DFT results

gas-phase dissociation ZnMeCl → ZnCl + CH3 by PBE0-D3(BJ)//ωB97X-D3(BJ) (remark: not checked against measurements) → bond dissociation energy D_0 3.10 eV
bare Ir(111), Ge atom (in GeH3; bonded to 3 H, and to Ir of the surface) of the adsorbed product of the step GeH4 → GeH3* + H*, coverage 0.98 per nm² by r2SCAN+rVV10 (remark: the product may have lower forms) → Ge-H bond length (min) 1.53 Å, largest bonded Ge–H distance 1.54 Å, Ge–Ir bond length to the surface 2.47 Å, height above the topmost non-hydrogen atom of the adsorbate-free surface 2.5 Å
Ru at the Σ5 (210)[001] symmetric tilt grain boundary in bcc Mo, number of solute atoms per unit GB area = 1.13 nm⁻² by DFT-r2SCAN (remark: this method missed its lab check) → ΔE_seg of the lowest-energy segregation site vs. the most stable bulk Mo site (negative = favourable) -0.97 eV
β-phase Si3N4(0001) with 6.0 NH2 and 6.0 NH per square nanometre and CH4 adsorbed on it, molecularly adsorbed at 0.67 per nm² by rev-vdW-DF2//r2SCAN+rVV10 (remark: not checked against measurements) → E_slab+ads − E_slab − E_ads,free -0.12 eV